compound	space group	case	experiment	theory	remark	result
orthorhombic In4PrRh	Cmcm	-	-	r2SCAN+rVV10	4f moments left out	net spin moment 0.00 Bohr magnetons per atom
monoclinic Ba2Li2S5Th	C2/m	-	-	HSE06	-	calculated minimum direct band gap 2.93 eV
monoclinic O7Sc2Zr2	C2/m	-	-	r2SCAN	-	ε∞ (r2SCAN) 3.86
rhombohedral CrF3	R-3c	-	-	r2SCAN+U	without scattering by spins	r2SCAN+U phonon thermal conductivity in the a direction at room temperature from Boltzmann transport theory 15.69 W/m-K; b-axis lattice thermal conductivity κl at room temperature from Boltzmann transport theory at the r²SCAN+U level 15.69 W/m-K; κph ∥ c (300 K, BTE, r2SCAN with Hubbard U) 26.44 W/m-K; phonon thermal conductivity κph in the direction where it is highest, from the Boltzmann equation with r2SCAN+U at room temperature 26.44 W/m-K; average lattice thermal conductivity of the isotopically pure crystal at room temperature (BTE, r2SCAN+U) 19.31 W/m-K
rhombohedral AlAuO2	R-3m	-	-	a photodiode's simulation (drift-diffusion, with HSE06's gap and AMSET on r2SCAN's bands)	-	photodiode 3 dB bandwidth 7.16 GHz; bandwidth-efficiency product 7.16 GHz; photocurrent density at saturation 334.1 A/cm²; quantum efficiency at a wavelength of 355 nm 100 %
orthorhombic B4O7Pb	Pmn21	-	density 5.85 g/cm³	HSE06	-	calculated minimum direct band gap 6.29 eV; theoretical density 5.86 g/cm3; ΔE vs. competing phases -35 meV atom⁻¹
orthorhombic PdSe2	-	-	density 6.77 g/cm³ (distorted pyrite-type orthorhombic)	r2SCAN+rVV10	-	theoretical density 6.69 g/cm3; ΔE vs. competing phases 9 meV atom⁻¹; E_coh 3.60 eV per atom; DOS at the Fermi level 0.042 per eV per atom
ZnHfN2	P3m1	-	-	r2SCAN+rVV10	-	bulk modulus B 205 GPa
monoclinic O6Pb2SbSc(111) surface	C2/c	-	-	r2SCAN	-	E_surf 0.89 J m-2
trigonal BiPd2Te3	P-3m1	-	-	r2SCAN+rVV10	-	bulk modulus B 62 GPa
tetragonal AsCu3O4(213) surface	I-42m	-	-	r2SCAN	perhaps lowered by a distortion	E_surf 0.11 J m-2
CdZnSeS	R3m	-	-	r2SCAN's bands fitted to HSE06's (with spin-orbit coupling)	-	Eg of the adopted band structure in HSE06 with spin-orbit interaction 1.58 eV
MgAgAs-type GePtTi	-	-	-	r2SCAN	-	formation enthalpy -0.97 eV per atom
monoclinic C3N6Nd2	C2/m	-	-	HSE06	4f levels left out	calculated band-gap energy 3.57 eV
monoclinic GeLi2O4Zn	Pc	-	-	r2SCAN+rVV10	-	highest principal lattice thermal conductivity (LTC) at room temperature from an r2SCAN phonon BTE calculation 15.65 W/m-K
LuPd2Si	Pnma	(101) surface	-	r2SCAN	-	E_surf 1.54 J m-2
Dy3GaO6	Cmc21	-	-	HSE06	4f levels left out	calculated minimum direct band gap 5.49 eV; calculated Eg (with SOC) 5.35 eV
orthorhombic Au2BaS4Si	I222	-	-	r2SCAN+rVV10	-	volume per atom 24.0 Å³ per atom
trigonal CrO6SrTe	P312	-	-	r2SCAN	-	bulk modulus B 105 GPa
tetragonal Bi3N2Sr9	P4/mmm	-	-	r2SCAN+rVV10, from the optical spectrum	-	intraband plasma frequency 2.02 eV
BaIn2O4	P63	-	-	r2SCANh	without LO-TO splitting	highest optical phonon frequency at Γ 732 cm-1
monoclinic CKN5O2	P21/c	-	-	HSE06 with spin-orbit coupling	-	calculated band-gap energy 4.21 eV
orthorhombic CsHfNaTe3	Cmcm	-	-	r2SCAN	-	formation enthalpy -1.04 eV per atom
orthorhombic Cs2P2S6	Immm	-	-	r2SCAN	-	theoretical density 2.73 g/cm3; ΔE vs. competing phases -69 meV atom⁻¹; E_coh 3.43 eV per atom